{"formula": "hexagonal La2O3", "sg": "P-3m1", "case": "Ti incorporated on the La sublattice (TiLa), charge -1, atom: O with 1 Ti at 1.99 Å and 5 La at 2.67 to 3.13 Å, 2.0 Å from the defect", "xc": "PBEsol ΔSCF on r2SCAN geometries", "remark": "such values missed their lab check; the ground state's spin is unsure", "ΔEB(O 1s) relative to the same site in the perfect lattice [eV]": 0.43, "O 1s XPS chemical shift vs. the mean of all oxygen sites in the defect-free crystal [eV]": 0.17}
{"formula": "NiF2(110)", "case": "reaction NiI* + F* + SiI4(g) → NiI2* + SiFI3(g) at a top Ni atom (originally bonded to 5 F), 1.20 nm² cell", "xc": "RPBE//r2SCAN+rVV10", "remark": "not checked against measurements", "ΔE of ligand uptake [eV]": 0.03}